Computed values

With LAK on r²SCAN geometries, we obtain for a Ga atom (bonded to 4 O at 1.82 to 1.88 Å) (the lower in coupling of 2 such) in amorphous InGaZnO<sub>4</sub> with a low mass density of 4.75 g cm⁻³ (no defects, quench #7) (remark: such values missed their lab check; a learned potential made the glass) a C_Q (e²qQ/h) of ⁷¹Ga of -10.6 MHz.
With r²SCAN, we obtain for an O atom (bonded to 3 In; 3.29 Å from the defect) at an O vacancy (charge 0; the missing O was bonded to 2 In and 1 Ga; nearest metals Ga at 1.7 Å, In at 1.9 Å, In at 2.0 Å, Ga at 3.7 Å and In at 3.7 Å) in amorphous In-Ga oxide (In:Ga = 1:1) (remark: not checked against measurements; a learned potential made the glass; the structure isn't a minimum in HSE06; with the core hole its sign may differ) an O 1s binding energy shift without final-state effects, relative to the O average in the defect-free film of 0.10 eV and an O 1s binding energy shift in the initial-state approximation, relative to the same atom without the defect of 0.07 eV.
Calculations on Na<sub>i</sub> in α-quartz SiO<sub>2</sub> (spin state with total moment 0 μB for defect charge +1 and 1 μB for defect charge 0) with HSE (remark: one charge is never the lowest (negative U); one vibration describes it poorly; from an extrapolated curve; such values missed their lab check) yield a Huang–Rhys factor S for relaxation in charge state 0 from the geometry of charge state +1 of 84.
Calculations on gaseous BF(OH2) (name: aquafluoroboron) with binary-encounter-Bethe (BEB) theory on Hartree-Fock orbitals with an ωB97M-V threshold (remark: not checked against measurements) yield a Maxwellian electron-impact ionization rate coefficient at T<sub>e</sub> = 2 eV of 9.4e-17 m³/s, a Maxwellian electron-impact ionization rate coefficient at T<sub>e</sub> = 3 eV of 7.9e-16 m³/s, a Maxwellian electron-impact ionization rate coefficient at T<sub>e</sub> = 5 eV of 5.3e-15 m³/s and a Maxwellian electron-impact ionization rate coefficient at T<sub>e</sub> = 10 eV of 3e-14 m³/s.
With r²SCAN, we obtain for a Zn atom (bonded to 5 O; 3.86 Å from the defect) at an O vacancy (charge +2; the missing O was bonded to 2 In and 2 Zn; nearest metals In at 2.2 Å, Zn at 2.2 Å, Zn at 2.2 Å, In at 2.3 Å and Zn at 3.6 Å) in non-crystalline In–Ga–Zn oxide with [In]:[Ga]:[Zn] = 5:1:6 (remark: such values missed their lab check; a learned potential made the glass; includes a lasting rearrangement of the glass) a C_Q (e²qQ/h) of ⁶⁷Zn of -21.0 MHz and an asymmetry parameter η of the electric field gradient tensor of 0.71.
With ωB97M-V/SMD//B3LYP-D4, we obtain for the aqueous cleavage of the Si-O bond of Si(CH2Cl)(OH)2-OSiH3 (a cluster model of a low-k film or a silane's monolayer) by acid hydrolysis with H3O⁺ (3 further explicit waters, etchant at 1 mol/L, an alternative to the lowest path found, associative path) (remark: this method missed its lab check; probably too high, as the hydronium must stay beside the bond) an effective activation Gibbs energy at 25 °C (maximum rise above the lowest preceding minimum, reactants included) of 102.1 kJ mol⁻¹.
With HSE, we obtain for an O atom (bonded to 3 Al at 1.78 to 1.82 Å; 2.9 Å from the defect's centre; 1.5 Å into the amorphous Al2O3 from the interface) at an O vacancy with added N (charge 0; spin moment 1 μB; 0.6 Å into the amorphous InGaZnO4 from the interface) in a stack of amorphous InGaZnO<sub>4</sub> capped with amorphous Al<sub>2</sub>O<sub>3</sub> (remark: one small model of the interface) an IAO partial charge on O in the ground state of -0.91 e.
With r²SCAN+rVV10, we obtain for the reaction [C4H7O]* + HfCp(NMe2)3 → NMe2* + [C4H7O]Hf(C5H5)(NMe2)2* (HfCp(NMe2)3 = (cyclopentadienyl)tris(dimethylamido)hafnium) at a full inhibitor layer of butanal (bound by butanal → C4H7O* + ½ H2; 3.8 per nm²), less one molecule per cell, on clean Ru(0001) surface (in-plane cell area 1.57 nm²) (remark: not checked against measurements) a reaction energy from the separated reactants to the adsorbed products of -1.42 eV.
With r²SCAN+rVV10, we obtain for the reaction SiH2Cl* → SiH2* + Cl* (decomposition of an adsorbed fragment; the group's Cl moves to a surface Si atom that is three or more bonds from its site, and its Si atom bonds to a surface Si atom that is two bonds from its site) at the two atoms of one dimer (Si-SiH2Cl and Si-Cl) on otherwise pristine Si(001)-2×1 surface except for one Ge atom located just underneath the site (in-plane supercell area 2.36 nm²) (remark: not checked against measurements; a state with two lone dangling bonds may have a lower, spin-polarized form) a Δ<sub>r</sub>E of -0.73 eV.
Calculations on the removal of one surface atom as SiCl(g) on H-passivated Si(110) (one H per top Si atom) in which 7.2 H/nm² have been swapped for Cl (1.25 nm² slab cell) with rev-vdW-DF2//r²SCAN+rVV10 (remark: not checked against measurements; an upper bound) yield a ΔE<sub>rem</sub> (minimum over sites found, any ligands supplied by the surface) of 4.70 eV.
Calculations on BN (F-43m) (shear plane (111), shear direction [1-10], remaining stresses zero) with r²SCAN yield an interatomic distance of the most elongated B-N neighbor pair at 0% applied shear strain of 1.563 Å, an interatomic distance of the most elongated B-N neighbor pair at 1.4% applied shear strain of 1.563 Å, an interatomic distance of the most elongated B-N neighbor pair at 3.5% applied shear strain of 1.565 Å, an interatomic distance of the most elongated B-N neighbor pair at 7% applied shear strain of 1.569 Å, an interatomic distance of the most elongated B-N neighbor pair at 10.5% applied shear strain of 1.576 Å and an interatomic distance of the most elongated B-N neighbor pair at 14% applied shear strain of 1.585 Å.
With PBEsol + defect scattering theory, we obtain for C<sub>i</sub> in OsAl (Pm-3m) (remark: not checked against measurements; spin-orbit coupling would change it) a dilute-limit defect resistivity per at.% of 3.50 μΩ cm per at.%.
With r²SCAN, we obtain for ZrO<sub>2</sub> in the tetragonal P42/nmc structure with Sc replacing 6.25% of the cations, charge-balanced by vacancies on 1.56% of the O sites (-3% biaxial strain relative to the polar phase's (111) plane, lowest-energy orientation for this phase, one Zr<sub>30</sub>Sc<sub>2</sub>O<sub>63</sub> SQS cell) (remark: not checked against measurements; the tetragonal cell is distorted, and is tetragonal only on average) a mean electronic dielectric constant of 4.88.
Calculations on the (10-12) surface of WAl<sub>5</sub> (P6<sub>3</sub>22) (outer planes as cut: Al2/AlW/Al2/AlW at depths of 0.0/0.5/1.0/1.5 Å) with r²SCAN+rVV10//rev-vdW-DF2 (remark: not checked against measurements) yield a work function Φ of 4.2 eV.
Calculations on the gas-phase electron-impact dissociative ionization e + RuFCl3 → RuCl3⁺ + F + 2e with r²SCAN-D4//ωB97X-D3(BJ) (remark: not checked against measurements; a ground state's spin is unsure) yield a thermochemical threshold at 0 K of 12.62 eV.
Calculations on the reaction Co(iPr-amd)2* + O* → Co(iPr-amd)* + CH3CH(CH3)NC(CH3)(O)NCH(CH3)CH3* on Co(0001) (iPr-amd: N,N'-diisopropylacetamidinate) with RPBE//rev-vdW-DF2 (remark: this method puts whole depositions too far uphill) yield a ΔE<sub>r</sub> (each adsorbed species calculated separately) of 0.94 eV.
With B2GP-PLYP-D3(BJ)//ωB97X-D3(BJ), we obtain for the gas-phase dissociative electron attachment e⁻ + SnCl4(OMe2) → SnCl3(OMe2) + Cl⁻ (remark: not checked against measurements) a thermochemical threshold at 0 K of -0.11 eV.
With harmonic transition-state theory on r²SCAN+rVV10//rev-vdW-DF2, we obtain for the reaction ScCl* + H* → Sc* + HCl* on Al/Sc-terminated Al3Sc(111) (remark: the same calculation in rev-vdW-DF2 missed its lab check on barriers; no saddle, and the path may rise further) a log₁₀(k<sub>1</sub>/s⁻¹), forward step, per site with θ = 1 for each adsorbed reactant, T = 200 °C of -19.0, a log₁₀(k<sub>1</sub>/s⁻¹), forward step, per site with θ = 1 for each adsorbed reactant, T = 300 °C of -13.1, a log₁₀(k<sub>1</sub>/s⁻¹), forward step, per site with θ = 1 for each adsorbed reactant, T = 400 °C of -9.0 and a base-10 logarithm of the per-site reverse rate constant in s⁻¹ at 300 °C and unit coverages of 11.5.
With LAK on r²SCAN geometries, we obtain for silicon-doped germanium (Fd-3m) with a substitutional dopant concentration of 6.8×10²⁰ cm⁻³ (1.56 at.%) (periodic dopants in charge state q = 0, undoped lattice parameters from r2SCAN, w/o SOC, CB edge taken as E<sub>c</sub>(L)) (remark: not checked against measurements) a number of itinerant carriers in the host bands per dopant of 0.00.
With r²SCAN-D4//ωB97X-D3(BJ), we obtain for the reaction Mo(CO)4(N2)(g) → Mo(CO)3(N2)(g) + CO(g) (remark: not checked against measurements) a bond cleavage energy at 0 K of 1.70 eV.
Calculations on C<sub>Ga</sub> in β-Ga<sub>2</sub>O<sub>3</sub> (4i lattice site, nearest-neighbour shell of 4 O atoms, mean separation 1.85 Å) with HSE06 + a hydrogenic model with r²SCAN's band mass (remark: the host's gap may be too narrow; this method missed its lab check) yield an E(+/0) - E<sub>VBM</sub> of 4.19 eV and an E<sub>CBM</sub> - E(+/0) of 0.03 eV.
With PBEsol on r²SCAN+rVV10 geometries, we obtain for a ferroelectric o-phase (Pca21) Hf<sub>0.5</sub>Zr<sub>0.5</sub>O<sub>2</sub> (001) layer between two grounded Mo (110) contacts (8 cation planes thick, ordered alloy, bcc Mo strained to fit the film, abrupt single-domain model, polarization counted from cubic fluorite, with 1 O added for each outermost cation at its top interface, polarized toward the top interface) (remark: the same calculation in HSE06 missed its lab check) a φ<sub>Bn</sub> at the interface where P points from the electrode into the film of 1.33 eV, an electron Schottky barrier height with polarization pointing toward the interface of 1.32 eV, a p-type Schottky barrier with polarisation pointing away from the interface of 2.71 eV and a hole SBH at the interface on the head side of the polarization vector of 2.72 eV.
Calculations on the gas-phase reaction SiHMe3 + NH3 → SiMe3(NH2) + H2 with transition-state theory on CCSD(T)//PBE0-D3(BJ) (remark: not checked against measurements; the barrier from the reactants' complex may be much higher) yield a log10(k′/s⁻¹), with k′ the pseudo-first-order rate constant at 100 Pa co-reactant and 200 °C of -17.7, a log10(k′/s⁻¹), with k′ the pseudo-first-order rate constant at 100 Pa co-reactant and 300 °C of -14.1 and a log10(k′/s⁻¹), with k′ the pseudo-first-order rate constant at 100 Pa co-reactant and 400 °C of -11.6.
Calculations on Cu(CH3N(CH3)CH2C(CH3)O) adsorbed on Cu(111) with optB88-vdW//rev-vdW-DF2 (remark: the same calculation in rev-vdW-DF2 missed its lab check) yield an energy of formation from Cu(s), CH<sub>4</sub>(g), H<sub>2</sub>O(g), NH<sub>3</sub>(g) and H<sub>2</sub>(g) of 4.49 eV.